Computed values

At the PET-MAD-S 1.6 (machine-learned potential) level, HfTi2CN2(110) surface (I4/mmm) (thickness t = 4.4 Å) shows a specific surface energy of 1.65 J/m2.

At the PBE level, SnHfO4(010) surface (P2_1/m) (thickness t = 7.0 Å) shows an electron affinity χ of 4.36 eV.

According to r2SCAN, Al2Ga3In5Sb10 (Pm) has a formation energy from the elements of -0.22 eV/atom.

At the PET-OMat-S (machine-learned potential) level, Au5Fe3 (P2/m) shows a cell volume per atom of 16.1 A^3/atom.